First-principles data

We ran r²SCAN on WOs2Si2 (P-3m1) and found that its calculated density is 13.34 g cm⁻³, its signed distance to the hull of all other phases (positive above) is 386 meV/atom, its cohesion energy is 6.63 eV atom⁻¹ and its electronic density of states at the Fermi level N(E_F) is 0.16 per eV per atom.